DFT results

1. Sc5SnBi4 (I4/m), (110) surface, 6.6 Å film: HSE06 workfunction 4.53 eV
2. Co5Ni3Ag2 (P3m1): optB86b-vdW (remark: doubtful: it includes the strain energy of another functional's geometry) ΔE_f 0.21 eV/atom
3. Pt3RuZr4Ge4 (Pm): PBEsol average volume per atom 16.7 Å3/atom
4. ZnBeI4 (C2), tellurium-on-iodine substitution, 1 in 24: HISS calculated energy gap between occupied and unoccupied states 2.190 eV, net spin magnetisation per cell 1 μB, largest atomic spin magnetic moment 0.405 μB
5. AuTa, (101) surface slab, about 8 Å thick ({221} on the underlying cubic axes): HSE06 average DOS within approximately ±0.2 eV of the Fermi level 0.414 states/eV per atom
6. Bi2AlGa(11-20) slab (R3m), 6.7 Å film: LDA average DOS within approximately ±0.2 eV of the Fermi level 0.119 states/eV per atom
7. ZnPdLa2(100) slab (P21/m), 11.1 Å film: HSE06 (remark: doubtful: it includes the strain energy of another functional's geometry) E_surf 0.66 J m⁻²
8. BiAg2SbSe4(110) slab (Imma), 14.3 Å film: PBEsol E_surf 0.32 J m⁻²
9. Cs2GeF2Cl4(100) slab (I4/mmm), 10.5 Å film: r²SCAN ionization energy 6.90 eV
10. AgMg2BaSi (I4mm): HSEsol calculated bandgap energy 0.00 eV
11. Ti4RhPd (P4/mmm), neutral Rh vacancy, 54-atom cell: PBEsol average DOS within approximately ±0.4 eV of the Fermi level 0.741 states/eV per atom
12. PbBa2B6O12 (R-3), neutral lead-on-barium antisite defect, 42-atom cell: HSE06 calculated largest gap near E_F 4.858 eV, calculated energy gap between occupied and unoccupied states 4.858 eV
13. ZnLiRbTeS (C2221): rSCAN (remark: doubtful: it includes the strain energy of another functional's geometry) energy of mixing ΔE_mix (reference states: RbLiZnTe2 and RbLiZnS2, both in space group I-4m2) 26.36 meV per atom
14. CrRu3 (Imm2), (100) surface, 4.0 Å film: r²SCAN calculated bandgap energy 0.00 eV
15. Pt5CoSc3La6 (Pm), middle pair: HSE06 average DOS within approximately ±0.4 eV of the Fermi level 0.769 states/eV per atom
16. Cu3AgSr2P4 (C222), manganese-on-copper substitution (5-fold site), 1 in 9: HSE06 average DOS within approximately ±0.4 eV of the Fermi level 0.241 states/eV per atom